Calculated properties

HSE06 on r2SCAN+rVV10 geometries predicts that HfO2:(In,Nb) in the polar Pca2₁ phase, on 12.5% and 12.5% of cation sites respectively (0 GPa, Hf24In4Nb4O64 quasirandom supercell, single configuration) (remark: not checked against measurements) has a theoretical energy gap (counting any defect levels) of 4.58 eV.
r2SCAN+rVV10 gives a 5-layer stack of BN in Ab Ba Ac Ba Ab stacking (sites lettered from the bottom, anions in capitals) (remark: not checked against measurements) an atom-averaged electrostatic potential of layer 2 minus that of layer 1 (counting from the bottom) of 27.0 mV, a 2D electron density gained by layer 2 from layer 1 beneath it of -0.15 ×10¹² cm⁻², an atom-averaged electrostatic potential of layer 3 minus that of layer 2 (counting from the bottom) of 118.9 mV, a 2D electron density gained by layer 3 from layer 2 beneath it of -3.25 ×10¹² cm⁻², an atom-averaged electrostatic potential of layer 4 minus that of layer 3 (counting from the bottom) of -118.9 mV and a 2D electron density gained by layer 4 from layer 3 beneath it of 3.25 ×10¹² cm⁻².
LAK on r2SCAN geometries predicts that an O atom (bonded to 1 In and 3 Zn; 3.73 Å from the defect) at an O vacancy (charge 0; the missing O was bonded to 4 Zn; nearest metals Zn at 1.4 Å, Zn at 1.7 Å, Zn at 2.1 Å, Zn at 2.5 Å and Zn at 3.6 Å) in a-InZnO (In:Zn = 1:5) (remark: such values missed their lab check; a learned potential made the glass) has a nuclear quadrupole coupling constant C_Q of ¹⁷O of 5.48 MHz.
r2SCAN+rVV10 on rescaled rev-vdW-DF2 geometries predicts that W substituting for one Mo atom 4.0 Å beneath the stepped Mo(321) surface (remark: the same calculation in rev-vdW-DF2 missed its lab check on pure metals) has an E_f(W_Mo) with respect to solid W and Mo of 0.02 eV.
PBEsol gives a substitutional Ni atom in C (carbon) [Fd-3m] (net charge: -1, number of unpaired electrons: 3) (remark: its small supercell probably lowers the symmetry; from a small supercell, whose images affect the defect strongly) a Ni-C bond length (4 nearest C atoms) of 1.76 Å and a k_stretch(Ni–C) for the 4 nearest C atoms of 22.8 eV/Å².
r2SCAN predicts that an H atom (of a hydroxyl; nearest O at 0.990 and 1.69 Å; its O has Zn at 2.06 Å (which has 4 O), In at 2.21 Å (5 O), In at 2.37 Å (5 O)) at interstitial H (charge -1; as a hydroxyl; nearest metals Zn at 2.3 Å, Zn at 2.4 Å, Ga at 2.5 Å, In at 2.7 Å and In at 3.0 Å) in amorphous 1:2:1 indium-gallium-zinc oxide (remark: such values missed their lab check, which had only other elements; a learned potential made the glass; metals trap two of the electrons, and in HSE06 such forms are almost never as stable as charge +1) has a ²H NMR quadrupolar coupling parameter C_Q of 0.218 MHz and an EFG tensor asymmetry of 0.08.
r2SCAN gives Si substituting for Ni at the metastable form of the coincidence interface of Si-terminated NiSi2(111) with N-terminated TiN(111) (substituting for Ni 1.1 Å from the interface plane, one antisite atom per 0.88 nm², matched at 7:12 surface cells, rotated by 10.9°, TiN strained by -2.8% and -2.8%) (remark: not checked against measurements; an idealized interface, with no sites tried inside the TiN; the clean interface may be only metastable) a segregation energy from substitutional solution in the NiSi2 bulk (negative when the solute is bound) of -2.27 eV.
HSE06 predicts that a Ru dopant on a Ti site in cubic STO has a nearest-neighbour Ru–O distance, charge state -2 of 2.03 Å and a displacement of Ru from the lattice site in charge state -2 of 0.00 Å.
HSE06 gives an Ag dopant on a Si site in alpha-silicon nitride (at the 6c position, 4 × N at ⟨d⟩ = 1.74 Å) a nearest-neighbour Ag–N distance, charge state +1 of 1.94 Å, a displacement of Ag from the lattice site in charge state +1 of 0.25 Å, a nearest-neighbour Ag–N distance, charge state 0 of 1.96 Å, a displacement of Ag from the lattice site in charge state 0 of 0.30 Å, a nearest-neighbour Ag–N distance, charge state -1 of 1.96 Å and a displacement of Ag from the lattice site in charge state -1 of 0.24 Å.
PBEsol predicts that wurtzite-structure Al0.67Sc0.33N with 33.3% of its cation sites occupied by Ga (0 GPa, Sc16Al16Ga16N48 quasirandom supercell, single configuration) has a static k value perpendicular to the c-axis at fixed strain of 10.61 and a static k value along c at fixed strain of 13.71.
transition-state theory on HSE06-D3(BJ)//r2SCAN+rVV10 gives the ligand transfer O* + SO2Cl2 → O-SO2Cl* + Cl*, which hands Cl to a top Si atom (originally bonded to 4 O) on a-SiO2 carrying 1.4 free OH nm⁻² (cell area 1.45 nm²) (remark: not checked against measurements; one patch of a glass that a learned potential made; the site is in a strained three-membered ring; the surface is metastable, as it has a lower form) a base-10 logarithm of the forward rate per unoccupied site in s⁻¹, from the gas at 1 Torr, 150 °C of -20.7, a base-10 logarithm of the forward rate per unoccupied site in s⁻¹, from the gas at 1 Torr, 250 °C of -16.6, a base-10 logarithm of the forward rate per unoccupied site in s⁻¹, from the gas at 1 Torr, 350 °C of -13.9, a log10 of the rate coefficient in s⁻¹ for crossing the activation barrier from the adsorbed state, 150 °C of -16.5, a log10 of the rate coefficient in s⁻¹ for crossing the activation barrier from the adsorbed state, 250 °C of -11.1 and a log10 of the rate coefficient in s⁻¹ for crossing the activation barrier from the adsorbed state, 350 °C of -7.3.
optB88-vdW//rev-vdW-DF2 gives COH_ads → OH_ads + C_ads on RhSi(011) (MnP prototype, Si surface termination, Miller indices for b < a < c) (remark: not checked against measurements) a reaction energy relative to isolated adsorbed species, without coadsorbate interactions of -0.96 eV.
PBEsol ΔSCF on r2SCAN+rVV10 geometries gives a Cl atom (in Cl3Hf; bonded to Hf; one of 3 alike) of the adsorbed product of the step O-H* + HfCl4 → O-HfCl3* + HCl on AlN(10-10) with one OH adsorbed at each top-layer Al site and one H at each top-layer N site (coverage = 1.08/nm2) (remark: not checked against measurements; the surface is metastable, as it has a lower form; the product may have lower forms) a Cl 2p3/2 core-level shift (CLS) from the line of Cl bound to Hf in gas-phase HfCl4 of -2.69 eV.
ωB97M-V//ωB97X-D3(BJ) gives the gas-phase dissociation B(OMe) → B + OCH3 (remark: not checked against measurements) a bond dissociation energy D_0 of 6.31 eV.
rev-vdW-DF2//r2SCAN+rVV10 gives the reaction HfCp2Me2 → Hf(C5H5)2Me* + Me* (opening one of the surface's Si-Si bonds; HfCp2Me2 = bis(cyclopentadienyl)dimethylhafnium) on H-terminated Si(100)-(2×1), one H per surface dimer atom (supercell area of 1.18 nm²) (remark: r2SCAN+rVV10 missed its lab check on barriers; a lower path may exist) a barrier height measured from the adsorbed state of 1.97 eV and a transition-state energy referenced to the reactants at infinite separation of 1.46 eV.
r2SCAN+rVV10 gives adsorption structure of HF on bare, non-hydroxylated α-MoO3(010) (intact molecule, surface coverage 0.77 nm^-2) (remark: not checked against measurements) a ΔE_ads (negative means binding) of -0.30 eV.